Simulation summary

Compound	Space group	System	Method	Remark	Result
Ca3Ni7Si2	R-3m	-	PBEsol	without LO-TO splitting	highest zone-center phonon 430 cm-1
FeCo5Al6	Cmmm	neutral B interstitial, 36-atom cell	PBEsol	-	density of states within about 0.4 eV of the Fermi level 0.420 states/eV per atom
Pd5Au2Cu	Pbam	neutral palladium vacancy (V_Pd) (site 3 of 3), periodic cell with 32 atoms	optPBE-vdW	-	density of states within about 0.4 eV of the Fermi level 1.086 states/eV per atom
SrHgO2	-	thin film exposing the (11-20) face, t ≈ 12 Å, outermost Hg atoms replaced with Zn	r²SCAN	-	calculated smallest direct gap 2.874 eV
MoPt4	I4/mmm	-	EAM (force field)	-	shear modulus (Hill average) 51.10 GPa; Young's modulus (Hill average) 142.9 GPa; elastic constant C11 316.3 GPa; elastic constant C12 178.2 GPa; elastic constant C13 211.1 GPa; elastic constant C33 266.2 GPa
BaSrPtSi	-	thin film exposing the (11-20) face, thickness t ≈ 11 Å (ordered-cell indices), K substitution at the outermost Ba sites	HSE06	-	work function 2.60 eV
Nb2WMoSe8	P1	neutral selenium vacancy (V_Se) (site 7 of 8), periodic cell with 24 atoms	HSE06	doubtful: the average over energy may be far from the value at the Fermi level itself, and can even change the other way	density of states within about 0.4 eV of the Fermi level 0.189 states/eV per atom
PdPt3Te7Se	P1	-	PBEsol	doubtful: differences from other cells or methods may come from unequal k-meshes, smearings or other settings	bulk modulus 105 GPa
ZrTi4NbN6	P3m1	neutral Zr-on-Nb antisite, 48-atom cell, from the pure elements	PET-OMat-S (machine-learned potential)	doubtful: the cells may differ in a second way, such as a distortion that only some of them made, so their differences needn't come from the stated change	formation energy -1.65 eV
SiSn	Cm	substitutional antimony impurity at the tin site (Sb_Sn) (site 5 of 5), 1/15 substitution	r²SCAN	doubtful	substitution energy 0.78 eV
V3Sn	P4/mmm	Pb substituting for Sn, 1 in 8	HSEsol	-	density of states within about 0.4 eV of the Fermi level 0.648 states/eV per atom
CaMg11Pd	C2/m	-	r2SCAN+rVV10	-	density of states within about 0.4 eV of the Fermi level 0.453 states/eV per atom
NbAu2	P6/mmm	substitutional antimony impurity at the gold site (Sb_Au), 1/18 substitution	PBEsol	-	density of states within about 0.4 eV of the Fermi level 0.620 states/eV per atom
ZrTiTa12W2	Fm-3	-	EAM (force field)	-	transverse speed of sound in a polycrystal 1.911 km/s; elastic Debye temperature 241.3 K
SnPb5O8	P2/m	-	r²SCAN	-	hole mass (harmonic mean over directions) 0.527 m_e; median energy of the optical transitions 5.983 eV; energy of mixing from Pb3O4 and Sn3O4 in the Pbam structure -110.5 meV/atom
CaZn2Ga3	P6/mmm	Au substituting for Zn, 1 in 12	r²SCAN	-	substitution energy -0.65 eV
TaNb3W2C3	P3m1	neutral niobium vacancy (V_Nb) (site 3 of 3), periodic cell with 36 atoms	r²SCAN	-	mean outward shift of the defect site's first shell of neighbours -0.004 Å; largest shift of a host atom 0.096 Å
Hg2Zn3Te5	Cm	-	PBEsol	-	shear modulus (Hill average) 19.44 GPa; Young's modulus (Hill average) 51.19 GPa; Poisson's ratio (Hill average) 0.316; longitudinal speed of sound in a polycrystal 3.270 km/s; transverse speed of sound in a polycrystal 1.695 km/s
PtNi3GeSi3	R3	substitutional palladium impurity at the platinum site (Pd_Pt), 1/4 substitution	PBEsol	-	substitution energy 0.00 eV
Cd6Se4TeS	C222	-	Stillinger-Weber (force field)	-	volume 28.2 Å³/atom
MgIr8	I4/mmm	(100) surface, 8.2 Å film	PBEsol	-	surface energy 3.29 J/m2
2H-MoTe2	P63/mmc	Ca substituting for Mo, 1 in 8	MS1	doubtful: it includes the strain energy of another functional's geometry	substitution energy 1.40 eV
(101) Ti6CSb2 surface	Fm-3m	thickness t = 19.1 Å	PBEsol	-	mean distance to the nearest neighbour 2.271 Å; distance between the film's outermost nuclei 17.12 Å; shortest distance between two atoms 2.029 Å
PdNi2Ag3In9	P3m1	neutral nickel vacancy (V_Ni) (next to 3 Ag and 8 In), 45-atom cell, μ_i = μ_i(pure element)	HSE06	doubtful: it includes the strain energy of another functional's geometry	formation energy 0.71 eV